1. Pd4GeSi3 (No. 6): LAK density of electronic states g(E) within roughly 0.2 eV on either side of the Fermi level 0.230 states/eV per atom